crystal & space group & case & theory & result \\
\hline
YScSi2O7 & C2 & +1% biaxial strain in the (001) plane & PBE & ΔE vs. the undeformed cell 1.515 meV atom⁻¹; mean biaxial stress (tension positive) 2.130 GPa \\
Ta$_2$PdS$_5$ & - & two-dimensional crystal, lattice parameters set to PdTa$_2$Se$_5$ values & HSE03 & computed minimum vertical band gap 0.703 eV \\
Ti2SiGe & Pmmm & +2.4% biaxial strain in the (100) plane & r2SCAN & density of states within about 0.2 eV of the Fermi energy 0.568 states/eV per atom; ΔE vs. the undeformed cell 10.89 meV atom⁻¹; mean biaxial stress (tension positive) 4.452 GPa \\
orthorhombic In$_2$Sc$_2$YN$_5$ & Imm2 & (001)-plane biaxial strain: +0.8% & PBEsol & unit cell dimension a 3.305 Å; lattice constant b 4.685 Å; cell parameter along the c axis 16.13 Å; theoretical density 6.362 g cm⁻³; average nearest-neighbor distance 2.274 Å; smallest first-neighbour distance of indium 2.298 Å \\